According to r2SCAN+D3(BJ)-ATM+SOC, In5P4Sb [Imm2] (-1.2% biaxial strain in the (100) plane) has a calculated energy gap of 0.51 eV.

At the MN15-L level, TaAs [Immm] (on the lattice of TaSi) shows a calculated energy gap of 0.00 eV.